First-principles data

At the r2SCAN level, Ca$_2$P$_3$Pt$_7$V (I$\bar{4}$m2) (remark: the magnetic order is undecided) shows a maximum atomic magnetic moment μ$_{max}$ of 1.91 μB, a saturation magnetization of 0.00 T, a magnitude of the spin polarization at the Fermi level of 0.00 % and a magnetic energy difference ΔE = E$_{other}$ − E$_{FM}$ (lowest-energy other order) of -3 meV per magnetic atom.